Q: What does RPBE give for Ag diffusion along the Σ5(310)[001] STGB in fcc Cu (remark: the same calculation in r2SCAN missed its lab check)?
A: The energy penalty for substitutional occupancy by Ag relative to its most stable state there is 0.00 eV, the relative energy of the substitutional Ag–vacancy pair on Cu sites, referenced to the most stable Ag state there is 0.47 eV and the relative energy of the Ag interstitial or interstitialcy, referenced to the most stable Ag state there is 0.23 eV.